DFT results

formula; space group; lab value; theory; formation energy per atom [eV per atom]
CsIr4Ga2Si2; I4/mmm; -; r2SCAN+rVV10; -0.40
tetragonal CdS4SiSr; I-4, no. 82; -; r2SCAN+rVV10; -1.30
monoclinic GaRbSe2; C2/c, no. 15; -; DFT (r2SCAN); -1.15
tetragonal CaO4Sb2; P42/mbc, no. 135; -; hybrid DFT (HSE06); -1.82
tetragonal CMo; P42mc, no. 105; CMo (phase not stated): formation enthalpy -2 kcal/mol (298 K); DFT (r2SCAN); -0.14
monoclinic Al3CaCe2NdO12Si; C2/c, no. 15; -; r2SCAN+U; -3.56
cubic AlAsO6Sr2; Fm-3m, no. 225; -; DFT (r2SCAN); -2.69
rhombohedral BiLa3O6; R-3, no. 148; -; HSEsol; -2.96
orthorhombic K2O3Si; Cmce, no. 64; K2O3Si (phase not stated): formation enthalpy -365.9 kcal/mol (298 K); DFT (r2SCAN); -2.54
Cu4Mg3TeO8; R-3m; -; hybrid DFT (HSE06); -1.49
tetragonal La2O4Pd; I41/acd, no. 142; -; hybrid DFT (HSE06); -2.71
triclinic O11S4; P1, no. 1; -; HSEsol; -1.11
BeZrTa2N4; P2/m; -; DFT (r2SCAN); -1.35
CuCd2MnS4; I-42m; -; DFT (r2SCAN); -0.70
monoclinic AlGe2Ir2PdTe3; P21/c, no. 14; -; r2SCAN+rVV10; -0.47
Na2BiSbO6; R3; -; DFT (r2SCAN); -1.53
trigonal Bi2N4Ta9; P-3, no. 147; -; DFT (r2SCAN); -0.72
rhombohedral Ag3Li6O44Ta15; R-3, no. 148; -; DFT (r2SCAN); -2.69
tetragonal C39Ca5Nb35; P4/m, no. 83; -; DFT-LDA; -0.49
C15 HfW2; Fd-3m, no. 227; -; DFT (r2SCAN); -0.17
tetragonal As4SiSnZn2; I-42m, no. 121; -; HSE06+D3; -0.21
ZrMoN2; Pnma; -; DFT (r2SCAN); -1.28
tetragonal In2RhZr7; P4/mmm, no. 123; -; DFT (r2SCAN); -0.38
triclinic Al3La5O18Ti3; P-1, no. 2; -; hybrid DFT (HSE06); -3.42
triclinic BO6Sb3; P-1, no. 2; -; DFT (r2SCAN); -1.65
monoclinic AgLa3Sb2Te2; Cc, no. 9; -; r2SCAN+rVV10; -1.40
hexagonal NTa; P63/mmc, no. 194; NTa (hexagonal): formation enthalpy -251 kJ/mol (298 K); DFT (r2SCAN); -1.25
orthorhombic As2CdSn; Cmmm, no. 65; As2CdSn (I-42d): formation enthalpy -60.7 kJ/mol; r2SCAN+rVV10; -0.10
tetragonal As3Na2S2Zr3; I4/mmm, no. 139; -; r2SCAN+rVV10; -1.34
CaYScHfO6; Pc; -; hybrid DFT (HSE06); -3.58
tetragonal Bi2Co2ScV; I-42d, no. 122; -; DFT (r2SCAN); -0.15
Au3Ge2P4; C2/c; -; DFT (r2SCAN); -0.13